Simulation summary

formula	system	theory	remark	quadrupole coupling C_Q of ¹⁷O [MHz]	field-gradient asymmetry η
a-InGaZnO4 (cooling rate 270 K/ps)	O atom (bonded to 2 In and 2 Zn; 3.64 Å from the defect) at interstitial H (charge +1; as a hydroxyl; nearest metals In at 2.6 Å, In at 2.7 Å, In at 2.8 Å, Ga at 2.8 Å and Zn at 2.9 Å)	r2SCAN	such values missed their lab check; a learned potential made the glass; includes a lasting rearrangement of the glass	3.18	0.59